According to PBE, Mo2SSe2Te in P3m1 (P3m1 site ordering, fraction of unlike pairs = 23%) (remark: doubtful: it includes the strain energy of another functional's geometry) has a configurational energy relative to the ordered P3m1 structure containing 31% unlike pairs of -6.966 meV per atom.